Formula  Symmetry  Method  Result
Mn3PdO8  R-3m  r²SCAN+U+rVV10  nearest-neighbour Mn–O distance 1.91 Å; nearest-neighbour Pd–O distance 1.99 Å
2H-silver cobaltite  P6_3/mmc  r²SCAN+U  nearest-neighbour Co–O distance 1.91 Å; nearest-neighbour Ag–O distance 2.10 Å
Sn2SiS4  P2_1/c  r²SCAN+rVV10  nearest-neighbour Si–S distance 2.10 Å; nearest-neighbour Sn–S distance 2.65 Å
TiSn3O8  Immm  DFT-r2SCAN  nearest-neighbour Ti–O distance 1.97 Å; nearest-neighbour Sn–O distance 2.02 Å
In2VF6  P2_1/c  DFT-r2SCAN  nearest-neighbour V–F distance 1.91 Å; nearest-neighbour In–F distance 2.25 Å
LaCuGe2  Cmcm  DFT-r2SCAN  nearest-neighbour Cu–Ge distance 2.39 Å; nearest-neighbour La–Ge distance 3.24 Å
perovskite calcium ferrate(IV)  Pnma  DFT-r2SCAN  nearest-neighbour Fe–O distance 1.90 Å; nearest-neighbour Ca–O distance 2.35 Å
kesterite Cu2ZnGeTe4  -  r²SCAN+rVV10  nearest-neighbour Cu–Te distance 2.54 Å; nearest-neighbour Zn–Te distance 2.62 Å; nearest-neighbour Ge–Te distance 2.64 Å
BaSiF6 (barium fluosilicate)  R-3m  DFT-r2SCAN  nearest-neighbour Si–F distance 1.69 Å; nearest-neighbour Ba–F distance 2.79 Å
Sr2CuFeO3S  P4/nmm  DFT-r2SCAN  nearest-neighbour Fe–O distance 1.90 Å; nearest-neighbour Cu–S distance 2.40 Å; nearest-neighbour Sr–O distance 2.46 Å
SrNi(CO3)2  R-3  r²SCAN+U  nearest-neighbour C–O distance 1.29 Å; nearest-neighbour Ni–O distance 2.07 Å; nearest-neighbour Sr–O distance 2.53 Å
Ti3O5 (trititanium pentaoxide)  P2/c  r²SCAN+U  nearest-neighbour Ti–O distance 1.83 Å
Cu3PS4 (copper(I) tetrathiophosphate)  Pmn2_1  DFT-r2SCAN  nearest-neighbour P–S distance 2.08 Å; nearest-neighbour Cu–S distance 2.26 Å
GeS  Cmcm  r²SCAN+rVV10  nearest-neighbour Ge–S distance 2.35 Å
Nb2CSe2  P-3m1  r²SCAN+rVV10  nearest-neighbour Nb–C distance 2.24 Å; nearest-neighbour Nb–Se distance 2.62 Å
TlAlGeS3  P2_1/m  DFT-r2SCAN  nearest-neighbour Ge–S distance 2.33 Å; nearest-neighbour Al–S distance 2.37 Å; nearest-neighbour Tl–S distance 3.12 Å